Calculated properties

Task: estimate the r2SCAN+rVV10 result for the reaction MoCl5 → MoCl4* + Cl* at a full inhibitor layer of pivalic acid (bound by tBuCOOH → C5H9O2* + ½ H2; 3.9 per nm²) on TiN (100), bare (1.78 nm² supercell) (remark: an unconfirmed saddle; the reference layer relaxed to a lower form).
Answer: Bader charge on the reacting Ti atom in the transition state 1.90 e, Bader charge on the reacting Mo atom in the transition state 1.84 e and Bader charge on the reacting Cl atom in the transition state -0.74 e

Q: What does r2SCAN+rVV10 give for the reaction Ru(acac)2(CO)2 → Ru(acac)2(CO)* + CO* (with further changes of bonds; Ru(acac)2(CO)2 = bis(acetylacetonato)dicarbonylruthenium) on bare C54-TiSi2(001) (1.57 nm² cell) (remark: the slab has a lower form)?
A: The Bader charge on the reacting Ti atom in the transition state is 1.38 e, the Bader charge on the reacting Si atom in the transition state is 0.38 e, the Bader charge on the reacting Ru atom in the transition state is 0.83 e and the Bader charge on the reacting C atom in the transition state is -0.17 e.

Task: estimate the r2SCAN+rVV10 result for the reaction C6H6N* + H* → aniline at a full inhibitor layer of aniline (bound by aniline + OH* → C6H6N* + H2O; 2.7 per nm²) on a-TiO₂ (4.1 OH/nm²) (1.46 nm² supercell) (remark: one patch of a glass that a learned potential made).
Answer: Bader charge on the reacting Ti atom in the transition state 2.28 e, Bader charge on the reacting O atom in the transition state -1.23 e, Bader charge on the reacting H atom in the transition state 0.59 e and Bader charge on the reacting N atom in the transition state -1.26 e